Computed values

PET-OMat-S (machine-learned potential) run on BaScZn4 (#47) finished: volume = 22.3 Å³/atom
WC run on Y2NbVO8 (#82) (remark: doubtful) finished: hole mass (harmonic mean over directions) = 1.908 m_e
MACE-MPA-0 (machine-learned potential) run on SrCuAgGeSSe3 (#1) finished: lowest optical phonon at the zone centre (negative if imaginary) = 32.78 cm⁻¹
PET-OMAD-S (machine-learned potential) run on SnPbGe4S2Te4 (#8), (001) plane strained biaxially by -1.5% finished: lowest optical phonon at the zone centre (negative if imaginary) = 43.65 cm⁻¹
MACE-MPA-0 (machine-learned potential) run on ScY2Ga2N5 (#160) finished: energy of formation = -0.99 eV/atom
PBEsol run on LuIrSi3 (I4mm) finished: bulk modulus = 143 GPa
HSE06 run on SrGaB2S2O4 (#2) finished: energy of formation = -1.83 eV/atom
PBEsol run on Mg2SiTeSe3 (#8) finished: energy of formation = -0.75 eV/atom